| formula | symmetry | functional | result | observed |
|---|---|---|---|---|
| gallium-doped Si–25% Ge alloy grown at 900 °C with a dopant concentration of 10^19.5 cm⁻³ | - | r2SCAN | log10 of the free hole concentration p in cm⁻³ 19.50; acceptor binding energy 0.0320 eV; supersaturation (μ − μ_sat) -0.402 eV | - |
| UGeTe | P21/m, no. 11 | DFT (r2SCAN) | maximum atomic magnetic moment μ_max 2.38 μ_B; saturation magnetization 0.00 T; abs(P(EF)) 0.0 %; energy of the lowest non-ferromagnetic order relative to the ferromagnetic state -17 meV per magnetic atom | UGeTe (UGeTe type, I4/mmm): ordered moment = 1.5 μB (for U) |
| (10-10)-oriented Ir3Zr5B surface | P63/mcm, no. 193 | DFT (r2SCAN) | work function φ 4.34 eV | - |
| (210)-oriented Hg2Mg surface | Pnma, no. 62 | PET-MAD, on a structure that it relaxed and DFT didn't | ΔE_ads of Cl* (MLFF energy, MLFF-optimised geometry) -1.76 eV | - |
| Al2O3: α-Al2O3 with 2 C, 1 O and 1 Si added, and 3 Al removed, in charge state +1, structure 7f25e3 | - | PBEsol | energy change from the start -9.08 eV | - |
| Pt3ThB | P4mm, no. 99 | r2SCAN+rVV10 | theoretical band gap 0.00 eV | - |
| (001)-oriented cotunnite TaON surface | - | DFT (r2SCAN) | specific surface energy 0.89 J/m2 | - |
| ScAg2In | Fm-3m | r2SCAN+rVV10 | theoretical band gap 0.00 eV | - |